With r2SCAN meta-GGA, we obtain for WB<sub>2</sub>C<sub>2</sub> in P-6m2, No. 187 a volumetric mass density of 9.55 g cm⁻³, an energy relative to competing phases of 448 meV per atom, a cohesive energy of the solid of 6.89 eV/atom and an electronic DOS g(E<sub>F</sub>) of 0.12 per eV per atom.

Calculations on Sc<sub>2</sub>N<sub>4</sub>Te in Fd-3m, No. 227 with r2SCAN meta-GGA yield a shear modulus μ of 112 GPa and an E of 281 GPa.

Calculations on B2 RhAl with GGA-PBEsol yield a shear modulus μ of 112 GPa and an E of 285 GPa.

Calculations on WAs<sub>2</sub>Te<sub>2</sub> in P3m1, No. 156 with HSE06 with spin-orbit coupling where it matters, at 300 K yield a hole density-of-states effective mass (HSE06) of 1.03 mₑ.

Calculations on CsTl<sub>3</sub>Sn<sub>4</sub>S<sub>6</sub> in P2<sub>1</sub>, No. 4 with r2SCAN meta-GGA yield a shear modulus μ of 5 GPa and an E of 15 GPa.

Calculations on WMo2O6 in P42/mnm with r2SCAN+U yield a shear modulus μ of 79 GPa and an E of 210 GPa.

With r2SCAN meta-GGA, we obtain for TaW<sub>2</sub>GeSi<sub>5</sub> in P4/nmm, No. 129 a bulk elastic modulus of 212 GPa.

With Boltzmann equation in the hybrid HSE06, we obtain for KGa5SnAsP5 in P3m1 (temperature: 300) an average lattice thermal conductivity at 300 K from the Boltzmann transport equation (HSE06) of 10.95 W/(m·K), a κ<sub>L</sub> along the lowest-κ<sub>L</sub> direction (HSE06, 300 K) of 1.70 W/(m·K), a HSE06 anisotropy ratio (max/min) of the lattice thermal conductivity at 300 K of 9.2, an average frequency-normalised phonon broadening at 300 K at the HSE06 level of 0.7 % and a HSE06 BTE fraction of phonon thermal conductivity arising from intermode tunneling at 300 K of 0.90 %.

With r2SCAN meta-GGA, we obtain for Sc<sub>3</sub>MgN in Pm-3m, No. 221 a volumetric mass density of 3.11 g cm⁻³, an energy relative to competing phases of -1 meV per atom and an electronic DOS g(E<sub>F</sub>) of 0.77 per eV per atom.

Calculations on ordered MgHf<sub>0.5</sub>Ti<sub>0.5</sub>N<sub>2</sub> in R-3m, No. 166 with r2SCAN with the gap of HSE06, with independent particles yield a film extinction coefficient at 248 nm of 1.30 and a film RI at 248 nm of 2.72.

Calculations on GeCl<sub>3</sub> in R-3c, No. 167 with r2SCAN meta-GGA yield a volumetric mass density of 3.06 g cm⁻³, an energy relative to competing phases of 281 meV per atom, a cohesive energy of the solid of 2.67 eV/atom and an electronic DOS g(E<sub>F</sub>) of 0.40 per eV per atom.

With Boltzmann equation in r2SCAN, we obtain for Ba<sub>2</sub>HgS<sub>3</sub> in Pnma, No. 62 (temperature: 300) a Tr(κ<sub>L</sub>)/3 at 300 K from DFT (r2SCAN) and the Boltzmann transport equation of 1.14 W/(m·K), a smallest principal value of the lattice thermal conductivity tensor at 300 K from the Boltzmann transport equation with r²SCAN of 0.88 W/(m·K), a max/min LTC anisotropy at 300 K (DFT-r2SCAN + BTE) of 1.71, a mean fractional phonon linewidth ⟨Γ/ω⟩ at T = 300 K from r²SCAN of 4.3 % and a relative coherence contribution to the lattice thermal conductivity at 300 K (r2SCAN) of 13 %.